First-principles data

[r²SCAN on r²SCAN+rVV10 geometries] bare θ-TaN(0001), ending in Ta, surface Ta atom (bonded to 3 N, and to O of the adsorbate; level with the adsorbate-free surface's top heavy atom) beside reacted EtOH (split into C2H5O (on Ta) and H (on Ta)), coverage 1.12 per nm² (remark: the surface is metastable, as it has a lower form; other products may be lower): ground-state Bader charge of Ta = 1.06 e, Bader charge on Ta in the core-hole state, including the charge of the hole = 0.46 e
[HSE06 on r²SCAN geometries] amorphous 5:1:6 indium-gallium-zinc oxide, Zn atom (bonded to 4 O; 3.75 Å from the defect) at an O vacancy holding two H (charge +2; as one H on metal and a hydroxyl; the missing O was bonded to 2 In and 1 Ga; nearest metals Ga at 1.8 Å, In at 2.3 Å, In at 2.4 Å, Zn at 3.4 Å and Zn at 3.7 Å) (remark: such values missed their lab check; a learned potential made the glass): ⁶⁷Zn quadrupole coupling C_Q (eQV_zz/h) = 20.6 MHz
[r²SCAN+rVV10//rev-vdW-DF2] Al(CH3CH(CH2)CH3)3 adsorbed on Al/Ni-terminated NiAl(110) precovered with 3.0 (EtCp) per nm², 1.64 nm² cell (remark: the same calculation in rev-vdW-DF2 missed its lab check on clean surfaces; an adsorbed state may be short-lived; it binds differently on the clean surface): weakening of adsorption relative to the clean surface (positive if weaker) = 0.43 eV
[RPBE] Ag/Nb(110) (single adatom) (remark: the same calculation in r2SCAN+rVV10 missed its lab check on metal adatoms): E_ad, free-atom reference (negative for exothermic adsorption) = -2.361 eV
[binary-encounter-Bethe (BEB) theory on G0W0 levels//ωB97X-D3(BJ)] gaseous YCl2(NiPr2), name: dichloro(diisopropylamido)yttrium (remark: not checked against measurements): total electron ionization (EI) cross-section maximum = 31.2 Å², electron energy E_max at peak ionization cross section = 71 eV
[r²SCAN on HSE06 geometries] GaN (gallium(III) nitride), Fe_Ga-Li_i associate, charge 0, spin 2, about Cs symmetry, nucleus: Ga with 4 N at 1.91 to 1.96 Å, 3.15 Å from the atom with the most spin, mean of 2 alike: ⁶⁹Ga nuclear quadrupole coupling eQV_zz/h = -7.99 MHz, integrated spin magnetization in the atom's Voronoi volume = 0.009 electrons
[LAK on r²SCAN geometries] amorphous Ga-Zn-O with Ga:Zn = 2:1, H atom (of a hydroxyl; nearest O at 0.988 and 1.70 Å; its O has Ga at 1.90 Å (which has 3 O), Zn at 1.95 Å (4 O)) at interstitial H (charge -1; as a hydroxyl; nearest metals Ga at 2.3 Å, Zn at 2.5 Å, Ga at 2.7 Å, Zn at 2.8 Å and Ga at 2.9 Å) (remark: such values missed their lab check, which had only other elements; a learned potential made the glass; metals trap two of the electrons): ²H C_Q = 0.217 MHz, η (EFG) = 0.09
[LAK on r²SCAN geometries] amorphous 1:1:4 indium-gallium-zinc oxide, O atom (bonded to 1 In and 3 Zn; 3.80 Å from the defect) at an O vacancy (charge 0; the missing O was bonded to 2 In and 2 Zn; nearest metals In at 1.5 Å, Zn at 1.8 Å, Zn at 2.2 Å, Ga at 3.0 Å and In at 3.1 Å) (remark: such values missed their lab check; a learned potential made the glass): ¹⁷O quadrupole coupling constant (C_Q) = 2.57 MHz
[r²SCAN+rVV10] SiO2(101) (α-cristobalite, 4.9 single silanols/nm²), reaction O-SiHCl2* + H2O2 → O-SiHCl(OOH)* + HCl (co-reactant's ligand exchange; following O-H* + SiHCl3 → O-SiHCl2* + HCl; the grafted Si is bonded to one O of the surface), cell area 1.63 nm²: final-state Si–O bond length (new bond) = 1.66 Å, final-state H–O bond length (new bond) = 0.98 Å
[LAK ΔSCF on r²SCAN geometries] amorphous Ga-Zn-O with Ga:Zn = 1:1, O atom (neighbours Ga at 1.84 Å (which has 4 O), Ga at 1.85 Å (4 O), Ga at 2.01 Å (5 O)), defect-free, melt-quenched sample 4 (remark: not checked against measurements; a learned potential made the glass): ΔBE(O 1s) relative to the O mean in the defect-free film = 0.43 eV
[r²SCAN with half a core hole] amorphous In-Ga-O with In:Ga = 2:1, O atom (of a hydroxyl; neighbours Ga at 1.90 Å (which has 5 O), In at 2.08 Å (5 O); H at 0.987 Å; 0.99 Å from the defect) at interstitial H (charge +1; as a hydroxyl; nearest metals Ga at 2.5 Å, In at 2.7 Å, In at 2.8 Å, Ga at 3.1 Å and In at 3.1 Å) (remark: such values missed their lab check; a learned potential made the glass; includes a lasting rearrangement of the glass): O K-edge NEXAFS onset shift referenced to the same atom without the defect = 1.66 eV, shift in the center of gravity of the O K-edge absorption relative to the same atom without the defect = 1.55 eV
[PBEsol] clean (111) surface of iridium, band of the wag of CH2 bonded to C and Ir (mixed with the rock of CH3 bonded to C; one mode per cell) at the reacting site after the step ZnEt2 → ZnEt* + Et*, 1.0 nm² surface cell (remark: such values missed their lab check in r2SCAN+rVV10; the product may have lower forms): harmonic wavenumber = 1100 cm-1
[ωB97M-V/SMD//B3LYP-D4 with no outer waters] aqueous conversion of [Ce(CHO2)(H2O)7]²⁺ (dodecahedral, doublet, ligand bound by 1 carboxyl O) to [Ce(CHO2)(H2O)8]²⁺ (tricapped trigonal prismatic, doublet, ligand bound by 1 carboxyl O), balanced by liquid water; ligand, in any protonation state: formate (remark: not checked against measurements): ΔG⦵ at 25 °C = 0.6 kJ mol⁻¹
[HSE06] interstitial O near the interface of SiO2 on Si0.5Ge0.5(001) strained to Si, 0.4 Å into the Si0.5Ge0.5 from interface 1, bonded to 1 Ge + 1 Si at charge 0 (remark: one site in one model; shallow levels aren't counted; includes a wider rearrangement of the stack): stable charge from the valence band maximum to the conduction band minimum of Si0.5Ge0.5 = 0.00 e
[PBEsol ΔSCF on r²SCAN+rVV10 geometries] clean (111) surface of platinum, Si atom (in C2H6Si; bonded to 2 C, and to 2 Pt of the surface) of the adsorbed product of the step SiMe3* → SiMe2* + Me* (earlier: SiMe3(NMe2) dissociates at its bond to NMe2), adsorbed at an areal density of 0.94/nm² (remark: its lab check passed, but had no case like this; the program warned about the relaxation's electronic state; the product may have lower forms): binding energy of the Si 2p3/2 photoemission line (zero at the Fermi level, calibrated using one measured line) = 99.55 eV
[HSE06 on r²SCAN geometries] glassy InGaZnO4, Ga atom (neighbours O at 1.81, 1.86 and 1.88 Å; nearest metal Zn at 2.68 Å; 1.88 Å from the defect) with the most spin in its sphere at an O vacancy holding one H (charge 0; as H on metal; the missing O was bonded to 1 In, 1 Ga and 1 Zn; nearest metals Ga at 1.9 Å, Zn at 1.9 Å, In at 2.5 Å, Ga at 2.6 Å and In at 2.9 Å) (remark: not checked against measurements; a learned potential made the glass; it may ionize in a larger cell; this method's Ga and In couplings were 30 to 70% too small in two measured radicals; the isotropic part lacks core polarization; this form is never the stable one in HSE06): ⁶⁹Ga isotropic hyperfine coupling constant = 2062 MHz, ⁶⁹Ga hyperfine tensor eigenvalue closest to zero = 1980 MHz, ⁶⁹Ga HFC tensor principal value of intermediate magnitude = 1983 MHz, ⁶⁹Ga hyperfine principal value (largest in magnitude) = 2222 MHz
[binary-encounter-Bethe (BEB) theory on Hartree-Fock orbitals with an ωB97M-V threshold] gaseous SiHFI2, name: fluorodiiodosilane (remark: this method missed its lab check): total electron ionization (EI) cross-section maximum = 13.5 Å²
[PBEsol ΔSCF on r²SCAN+rVV10 geometries] clean (110) surface of tungsten, N atom (bonded to 2 C and Hf) of intact adsorbed Hf(NEtMe)4, adsorbed at an areal density of 0.67/nm² (remark: its lab check passed, but had no case like this; the hole is probably overscreened in this small cell; a charge-transfer final state, so the main line may lie higher): binding energy of the N 1s photoemission line (zero at the Fermi level, calibrated using one measured line) = 398.26 eV
[HSE06 at r²SCAN's lattice] monoclinic hafnia (#14), Li_Hf defect, q = -3, point group C1: length of the shortest Li–O bond at the defect center = 1.920 Å
[B3LYP-D4/C-PCM with no outer waters] [La(NO3)(OH)(H2O)6]⁺ in aqueous solution, distorted dodecahedral, singlet, ligand bound by 1 O; ligand, in any protonation state: nitrate: harmonic wavenumber of the highest-frequency mode = 3842 cm-1
[harmonic transition-state theory on r²SCAN+rVV10//rev-vdW-DF2] the reaction HI* → H* + I* on Si-terminated tetragonal MoSi2(112) precovered with 6.5 I per nm², 1.24 nm² cell (remark: the same calculation in rev-vdW-DF2 missed its lab check on clean surfaces' barriers; the layer has a lower arrangement that the search missed; the surface itself rearranges): log₁₀ of the reaction probability per gas-surface collision at 300 °C, without blocking by the layer = -2.9
[RPBE//r²SCAN+rVV10] SnF4 (bulk) (I4/mmm), etch reaction SnF4(s) + CH3SH(g) → SnF3(SCH3)(g) + HF(g) (remark: only r2SCAN+rVV10 has a lab check's verdict): overall reaction energy per atom removed = -0.03 eV
[binary-encounter-Bethe (BEB) theory on G0W0 levels//ωB97X-D3(BJ)] gaseous GaH2(OSiMe3), name: dihydrido(trimethylsiloxo)gallium (remark: not checked against measurements): total electron-impact ionization cross section at 12 eV = 0.430 Å², total electron-impact ionization cross section at 15 eV = 2.25 Å², total electron-impact ionization cross section at 20 eV = 6.62 Å², total electron-impact ionization cross section at 30 eV = 12.6 Å², total electron-impact ionization cross section at 50 eV = 17.4 Å², total electron-impact ionization cross section at 70 eV = 18.4 Å²
[DD-r²SCAN] ZnSe (zinc(II) selenide), Sn_Zn defect, total spin moment of 0 μB in the +2 charge state and 1 μB in the +1 charge state (remark: such values missed their lab check): vertical emission energy for radiative capture of an electron by the defect in charge state +2 = 0.89 eV, Franck-Condon photoionization energy for electron release from charge +1 = 2.00 eV, vertical transition energy for radiative hole capture, initial charge state +1 = 0.81 eV, vertical excitation energy from the VBM to the defect level, initial charge state +2 = 1.92 eV